Computed values

r²SCAN gives CaCu4Bi2 in R-3m, No. 166 a formation energy from the elements of -0.09 eV per atom.
r²SCAN predicts that Mo2O3 in R-3c (remark: without LO-TO splitting) has a highest-frequency Γ mode without LO–TO splitting of 722 cm-1.
r2SCAN+SOC gives K6Au4BrCl in I4/mmm, No. 139 an electron effective mass m* of 0.31 m_0.
HISS+SOC predicts that Sr3Be3SbAs2H3 in R3, No. 146 has an electron effective mass m* of 0.47 m_0.